La2Hf2O7(110)/CdZnTe2(100) [zincblende (110)] heterointerface by r2SCAN+rVV10 with HSE06 band edges -> VBO (La2Hf2O7 relative to CdZnTe2) -2.52 eV, CBO (La2Hf2O7 relative to CdZnTe2) 1.85 eV
LiPd(0001)/Bi2Se3(0001) stack by r2SCAN+rVV10 (remark: this method failed a lab check: work of separation) -> work of separation 1.32 J m⁻²
1L-Sb2Te2Se/1L-HfS3 by HSE06 with r2SCAN's spin-orbit shift -> calculated bandgap of HfS3 1.937 eV, calculated bandgap of Sb2Te2Se 0.762 eV
monolayer MoS2 on Nb(100) by r2SCAN+rVV10 with HSE06 band edges (remark: the sheet didn't stay whole; this method failed a lab check: a barrier's change between two contacts, against spectra) -> Schottky barrier to the conduction band 0.826 eV, Schottky barrier to the valence band 1.252 eV
Pnma YScO3(001) on Pnma SrRuO3(100) by r2SCAN+rVV10 (remark: an idealized interface; this method failed its lab check) -> inverse interface capacitance 1/C_i (ions relaxed) 0.9 m²/F, static EOT adder with relaxed ions 0.3 Å
AgAlS2(103)/CuAlSe2(103) heterointerface, coincidence cell 2 by r2SCAN+rVV10 with dielectric-dependent hybrid r2SCAN band edges (remark: not checked against measurements) -> VBO (AgAlS2 relative to CuAlSe2) -1.29 eV, CBO (AgAlS2 relative to CuAlSe2) -0.05 eV
interface between Mo2S3 and β-Ga2O3(001) by r2SCAN with HSE06 band edges (remark: this method failed its lab check) -> Schottky barrier to the conduction band 0.41 eV, Schottky barrier to the valence band 3.77 eV
Ca2GeO4(010)/CaCN2(01-12) heterointerface by r2SCAN+rVV10 with HSE06 band edges -> VBO (Ca2GeO4 relative to CaCN2) -2.09 eV, CBO (Ca2GeO4 relative to CaCN2) -1.49 eV
Sr-terminated SrMoO3(001) covered by Ni(111) by r2SCAN+rVV10 (remark: this method failed its lab check) -> work of separation 1.36 J m⁻², W_ad (capped at 2γ_metal) 1.36 J m⁻², Young contact angle θ_Y 117 deg
amorphous CaO/Si by r2SCAN with hybrid band edges (remark: a learned potential made the glass; this method failed its lab check) -> electron barrier height 1.074 eV, hole barrier height 2.576 eV
Lu5Si3 on Si(001), with segregated Ge by r2SCAN with HSE06 band edges (remark: this method failed its lab check) -> Schottky barrier to the conduction band 0.23 eV, Schottky barrier to the valence band 0.89 eV
Cd0.625Zn0.375S/Ge0.9375Si0.0625 heterojunction, coherently strained to (110)-oriented Ge by HSE06+SOC -> VBO (Cd0.625Zn0.375S relative to Ge0.9375Si0.0625) -1.956 eV, calculated bandgap of Cd0.625Zn0.375S 2.442 eV, calculated bandgap of Ge0.9375Si0.0625 0.740 eV
InGaP2(100) [zincblende (110)]/Ga2AsP(100) [zincblende (110)] heterointerface by r2SCAN+rVV10 with dielectric-dependent hybrid r2SCAN band edges (remark: not checked against measurements) -> VBO (InGaP2 relative to Ga2AsP) -0.16 eV, CBO (InGaP2 relative to Ga2AsP) -0.11 eV
HfN(100) on top of t-HfO2(001) by r2SCAN+rVV10 with HSE06 band edges (remark: this method failed a lab check: a barrier's change between two metals on one substrate) -> Schottky barrier to the conduction band 1.08 eV, Schottky barrier to the valence band 5.23 eV
interface between Pd2Ga and diamond(100) by r2SCAN with HSE06 band edges (remark: this method failed its lab check) -> Schottky barrier to the conduction band 4.36 eV, Schottky barrier to the valence band 0.94 eV
FeSn(0001) on top of InSb(111)A by r2SCAN+rVV10 with HSE06 band edges (remark: this method failed a lab check: a barrier's change between two metals on one substrate) -> Schottky barrier to the conduction band -0.14 eV, Schottky barrier to the valence band 0.23 eV